| Formula | Symmetry | Method | Result |
|---|---|---|---|
| HfTi₂TaN₄ | Pmm2, no. 25 | mBEEF | average DOS within approximately ±0.4 eV of the Fermi level 0.400 states/eV per atom |
| Ni₈Si | I4/mmm, no. 139 | MS-B86bl | average DOS within approximately ±0.4 eV of the Fermi level 0.937 states/eV per atom; spin polarisation near the Fermi level -49.44 %; largest on-site spin moment 0.506 μB |